DFT results

DFT-r2SCAN gives tetragonal Al$_2$Rh$_2$La (I4/mmm) a unscreened plasma energy of free electrons of 4.96 eV, a least unscreened plasma energy over polarisations of 4.18 eV, a lowest plasmon of 14.22 eV, a plasmonic quality −ε1/ε2 at 633 nm of 0.06, a sunlight absorbed by an opaque piece of 36 % and a daylight through a 10 nm film of 24 %.